We ran DFT-PBE on cubic perovskite PbTiO3 and found that its calculated direct band gap is 1.673 eV.

We ran DFT-PBEsol on S6 Sn1 Zn4 in Cc and found that its orientationally averaged effective hole mass (harmonic average) is 0.434 m₀.